Simulation summary

1. tetragonal IrNiTi4 (P4/mmm, #123): r2SCAN Ir quadrupolar coupling constant C_Q (absolute value) 158 MHz, Ir NQR frequency ν_NQR (highest line) 79.2 MHz
2. NbB(001) (Cmcm) on top of BaAu2P4(001) (Fddd): r2SCAN+rVV10 (remark: this method failed a lab check: work of separation) ideal work of separation (W_sep) 2.96 J/m^2
3. cubic ZrOS, Nb_Zr defect: r2SCAN with HSE06 band edges (+/0) thermodynamic transition level above the valence band edge 2.32 eV, (+/0) thermodynamic transition level below the conduction band edge 1.22 eV
4. Cu2HgGeTe2Se2 (C2): r2SCAN+rVV10 square root of the a-axis mean-square displacement of Cu at 298 K 0.140 Å, Cu rms displacement from equilibrium along b, ⟨u_b²⟩^(1/2), at 298 K 0.134 Å, 298 K rms displacement ⟨u_c²⟩^(1/2) of copper atoms 0.133 Å, square root of the a-axis mean-square displacement of Hg at 298 K 0.147 Å, Hg rms displacement from equilibrium along b, ⟨u_b²⟩^(1/2), at 298 K 0.151 Å, 298 K rms displacement ⟨u_c²⟩^(1/2) of mercury atoms 0.153 Å
5. orthorhombic Rh8Sr3B6 (Fmmm, #69), p-type conduction: r2SCAN + SOC (remark: The undoped crystal's own electrons and holes change the coefficient by 10 μV/K or more up to 10²¹ per cm³ at 300 K, up to 10²¹ at 600 K and up to 10²¹ at 900 K, and the second set's often at heavier doping and lower temperature too. Those values, of which some even have their sign reversed, hang on the overlap, and on giving electrons and holes the same relaxation time. r2SCAN can close a real gap) S (600 K, doping 1e+18 cm⁻³) 3 μV K⁻¹, S (600 K, doping 1e+19 cm⁻³) 3 μV K⁻¹
6. hexagonal IrRhNi6 (P-6m2, #187): r2SCAN Ir-site V_zz 1.23 ×10²¹ V/m², η_Q(Ir) 0.00, Ir quadrupolar coupling constant C_Q (absolute value) 24.3 MHz, Ir NQR frequency ν_NQR (highest line) 12.1 MHz
7. tetragonal Rh4NiCr3 (I4/mmm, #139): r2SCAN + SOC rhodium orbital moment m_orb for S ∥ c 0.025 Bohr magnetons
8. β-Ga2O3 (C2/m), W on Ga's site, site 4i at 0.34 0 0.19, in the growth that favours it most: r2SCAN with HSE06 band edges defect formation enthalpy with the Fermi energy at midgap -0.71 eV
9. monoclinic CdAg2SiTeS3 (Cm, #8): r2SCAN rms atomic displacement of silver per Cartesian direction at 298 K 0.186 Å, rms atomic displacement of cadmium per Cartesian direction at 298 K 0.146 Å, rms atomic displacement of silicon per Cartesian direction at 298 K 0.104 Å, rms atomic displacement of tellurium per Cartesian direction at 298 K 0.131 Å, rms atomic displacement of sulfur per Cartesian direction at 298 K 0.126 Å
10. zircon-type ErPO4, Mn_Er defect, Δμ at the growth limit of lowest defect ΔH_f: r2SCAN with HSE06 band edges energy of formation for net charge +2 with the electron chemical potential at the VBM 1.37 eV, energy of formation for net charge +1 with the electron chemical potential at the VBM 0.89 eV, energy of formation for net charge 0 with the electron chemical potential at the VBM 1.54 eV
11. monoclinic ordered Rb1.5Na0.5AuSb (Pm, #6), recoil-free γ-ray resonance absorption by gold-197: r2SCAN+rVV10 Au quadrupole splitting -5.16 mm/s, Au-site V_zz -48.6 ×10²¹ V/m², η_Q(Au) 0.09
12. tetragonal Al2ZnCu4Fe (P4/mmm, #123): r2SCAN + SOC iron orbital moment m_orb for S ∥ c 0.036 Bohr magnetons, μ_orb of Fe (spins ∥ a) 0.051 Bohr magnetons
13. trigonal CrMgRbCl6 (P312, #149): r2SCAN + SOC chromium orbital moment m_orb for S ∥ c -0.016 Bohr magnetons, m_orb(Cr) for M ∥ [1 −1 0] -0.017 Bohr magnetons
14. Ni2In on top of Ge(110): r2SCAN specific interfacial energy 0.39 J/m^2
15. chalcopyrite AgGaS2 (I-42d): r2SCAN α_V/3 at 300 K 7.3 ×10⁻⁶ K⁻¹, mean α_L (300–1000 K) 8.1 ×10⁻⁶ K⁻¹, mean linear CTE at 300 K (full QHA) 7.6 ×10⁻⁶ K⁻¹, average Gruneisen parameter at 300 K 0.84; vs expt.: linear thermal expansion coefficient = 3.33 10⁻⁶/K (chalcopyrite, 301 K, average over axes, X-ray powder diffraction)
16. ZrSi2(010) (Cmcm) on top of AlN(11-20) (P63mc): r2SCAN+rVV10 (remark: this method failed a lab check: work of separation) ideal work of separation (W_sep) 2.88 J/m^2
17. tetragonal Sn6Au4Sr (I-42m, #121), recoil-free γ-ray resonance absorption by gold-197: r2SCAN Au quadrupole splitting -0.95 mm/s, Au-site V_zz -8.94 ×10²¹ V/m², η_Q(Au) 0.14
18. amorphous Si4O5N2, Cl on N's site, mean over sites, Fermi level at the valence band's top, against Cl2 molecules and N2 molecules: HSE06 (remark: this method failed its lab check in oxides; a learned potential made the glass; HSE06 spreads holes too much in silica; a lower structure may be missing) defect formation energy E_f in the +2 charge state -0.49 eV
19. monoclinic HgAg2GeS4 (Pc, #7): r2SCAN square root of the a-axis mean-square displacement of Ag at 298 K 0.181 Å, Ag rms displacement from equilibrium along b, ⟨u_b²⟩^(1/2), at 298 K 0.199 Å, 298 K rms displacement ⟨u_c²⟩^(1/2) of silver atoms 0.198 Å, square root of the a-axis mean-square displacement of Hg at 298 K 0.179 Å, Hg rms displacement from equilibrium along b, ⟨u_b²⟩^(1/2), at 298 K 0.189 Å, 298 K rms displacement ⟨u_c²⟩^(1/2) of mercury atoms 0.188 Å
20. tetragonal Ga2AuCuCa (I-4m2, #119), recoil-free γ-ray resonance absorption by gold-197: r2SCAN Au quadrupole splitting 0.20 mm/s, Au-site V_zz 1.92 ×10²¹ V/m², η_Q(Au) 0.00
21. interface of InP with In0.3125Al0.6875P0.5625Sb0.4375 grown on InP(001): HSE06 + SOC (remark: the electron barrier from the first layer into the second and hole barrier from the first layer into the second missed their lab checks) conduction band offset ΔE_c (positive if lower in InP) 0.608 eV
22. Bi2OS2 (P4/nmm), interstitial S: HSE06 (remark: further charges may be stable) (4+/0) thermodynamic transition level above the valence band edge 0.73 eV, (4+/0) thermodynamic transition level below the conduction band edge 0.55 eV
23. rhombohedral ordered BaZr0.5Ti0.5S3 (R-3m, #166): HSE06 + SOC intrinsic σ/τ along the a axis at 300 K 4e-06 ×10¹⁸ per Ω m s, c-axis electrical conductivity per relaxation time σ/τ of the undoped material at 300 K 3.8e-06 ×10¹⁸ per Ω m s
24. monoclinic Na3VBO7P (P21/m, #11): r2SCAN + SOC orbital moment per V atom for M ∥ [1 0 −0.47] -0.040 Bohr magnetons